DFT results

At the GGA-PBEsol level, Ga_{In} (next to 3 Bi, 6 In and 3 Sn) in In3SnBi (C2/m) (sublattice concentration 1/18) (remark: doubtful: the k-mesh, or the interpolation on it, may be too coarse) shows a lattice constant a of 10.73 Å, a lattice constant b of 4.623 Å and a lattice constant c of 10.82 Å.
At the r²SCAN level, Co_{Cu} in YCu4Ga8 (C2/m) (sublattice concentration 1/8) shows a lattice constant a of 10.12 Å, a lattice constant b of 8.638 Å, a lattice constant c of 5.197 Å, a mean distance from the doped site to its 10 nearest neighbours of 2.558 Å and a change in volume per atom of -1.505 %.
According to r²SCAN, Ge_{Sn} in Hf5SnSb2 (C2/c) (sublattice concentration 1/4) has a lattice constant a of 12.34 Å, a lattice constant b of 10.99 Å, a lattice constant c of 5.624 Å, a mean distance from the doped site to its 10 nearest neighbours of 2.857 Å and a change in volume per atom of -1.305 %.
According to r²SCAN, Sn substituting for Ga (site 2 of 3) in Sr2Ga3Al (P-6m2) (1 in 12) has a lattice constant a of 4.371 Å, a lattice constant c of 9.635 Å, a mean distance from the doped site to its 3 nearest neighbours of 2.650 Å and a change in volume per atom of 1.320 %.
At the r²SCAN level, V substituting for Ti in Ag4TiSe4 (I-42m) (1 in 4) shows a lattice constant a of 6.218 Å, a lattice constant c of 11.55 Å, a mean distance from the doped site to its 4 nearest neighbours of 2.420 Å and a change in volume per atom of -0.399 %.
At the r²SCAN level, As_{C} in Al2CS (P-4m2) (sublattice concentration 1/8) shows a lattice constant a of 3.500 Å, a lattice constant c of 5.165 Å, a mean distance from the doped site to its 4 nearest neighbours of 2.377 Å and a change in volume per atom of 4.299 %.
At the r²SCAN level, Sc3Te4 (Cmmm) shows a lattice constant a of 8.370 Å, a lattice constant b of 11.56 Å and a lattice constant c of 4.131 Å.
According to GGA-PBEsol, Ga_{Pd} (11-fold site) in palladium silicide (P31m) (sublattice concentration 1/18) has a lattice constant a of 6.566 Å, a lattice constant c of 3.350 Å, a mean distance from the doped site to its 11 nearest neighbours of 2.730 Å and a change in volume per atom of 0.433 %.
According to HSE06, Ba2SrWO6 (C2/m) has a lattice constant a of 10.42 Å, a lattice constant b of 6.030 Å and a lattice constant c of 6.121 Å.
At the r²SCAN level, Ag2Cu4Al (R3m) shows a lattice constant a of 2.738 Å, a lattice constant c of 44.67 Å, a density of 8.536 g/cm³, a mean distance to the nearest neighbour of 2.579 Å and a shortest distance between two atoms of 2.498 Å.
At the r²SCAN level, Ba4SrIn6 (P-6m2) shows a lattice constant a of 6.342 Å and a lattice constant c of 11.40 Å.
At the GGA-PBEsol level, YTaN2O (Ima2) shows a lattice constant a of 7.770 Å, a lattice constant b of 5.586 Å, a lattice constant c of 5.638 Å, a density of 8.519 g/cm³, a mean distance to the nearest neighbour of 2.072 Å and a mean distance from Ta to its 6 nearest neighbours of 2.049 Å.